Calculated properties

LAK with a full core hole on r²SCAN geometries predicts that an O atom (of a hydroxyl; neighbours Ga at 1.90 Å (which has 4 O), Zn at 2.14 Å (4 O), Zn at 2.33 Å (4 O); H at 0.989 Å; 0.99 Å from the defect) at interstitial H (charge +1; as a hydroxyl; nearest metals Ga at 2.4 Å, Ga at 2.6 Å, Zn at 2.6 Å, Zn at 2.6 Å and Zn at 2.6 Å) in amorphous Ga-Zn-O with Ga:Zn = 1:1 (smeared by 1 eV, energy axis anchored to the peak position measured for ZnO) (remark: not checked against measurements; a learned potential made the glass; includes a lasting rearrangement of the glass) has a peak cross-section of the O K-edge absorption (the only peak) of 1.44 Mb.